Calculated properties

At the GGA-PBE level, the (110) surface of TaWMo2 [Fm-3m] (4.5 Å film) shows a density of states within about 0.2 eV of the Fermi level of 0.984 states/eV per atom. According to GGA-PBEsol, LaNi2SnSi [I4mm] has a density of states within about 0.2 eV of the Fermi level of 0.780 states/eV per atom. According to BLYP, a (10-10)-oriented surface of NbVC2 [R-3m] (film 5.3 angstroms in thickness) has a density of states within about 0.2 eV of the Fermi level of 0.504 states/eV per atom. According to LDA+SOC, HfSeTe [P3m1] has a density of states within about 0.2 eV of the Fermi level of 0.251 states/eV per atom and a mean Fermi velocity of 4.247 10⁵ m/s. At the GGA-PBEsol level, the (11-20) surface of CoPtCu [P3m1] (6.6 Å film) shows a density of states within about 0.2 eV of the Fermi level of 1.076 states/eV per atom, a spin polarisation near the Fermi level of -54.45 % and a largest spin moment on one atom of 1.914 μB. At the GGA-PBEsol level, TiTaC2 [P4/mmm] shows a density of states within about 0.2 eV of the Fermi level of 0.294 states/eV per atom and a mean Fermi velocity of 6.998 10⁵ m/s. At the GGA-PBE level, a (11-20)-oriented surface of RhLi [P-6m2] (film 7.9 angstroms in thickness) (remark: doubtful) shows a density of states within about 0.2 eV of the Fermi level of 0.908 states/eV per atom. According to revPBE, a (0001)-oriented surface of ordered Hf0.25Zr0.75 [P63/mmc] (film 7.6 angstroms in thickness) has a density of states within about 0.2 eV of the Fermi level of 1.617 states/eV per atom.